When dissolved Ca in Os (P63/mmc) is calculated with optB86b-vdW on r²SCAN geometries (remark: the same calculation in r2SCAN missed its lab check on differences between solutes), the activation energy for vacancy-mediated diffusion at equilibrium, referenced to the most stable site is 5.45 eV.